Calculated properties

At the PBEsol level, the (010) surface of marcasite-type osmium diphosphide (film thickness 14.7 Å) shows a conduction band minimum below the vacuum level of 4.97 eV. According to r2SCAN, monoclinic Mg2ZnSi2 (space group P2/c, no. 13) has a volume of 18.9 A^3/atom.